Calculated properties

Calculations on In₂LiRbF₆ (R3m) with derived from HSE06, and from the study of self-trapping (r2SCAN+rVV10, with the carrier's self-interaction removed), with any spin-orbit correction yield a computed energy gap, corrected for any spin-orbit coupling, minus the depth of the self-trapped hole (STH) state measured from the VBM of 1.37 eV. With r2SCAN meta-GGA, we obtain for PdNiMo (Pmmn) a ΔH_f of -0.03 eV atom⁻¹.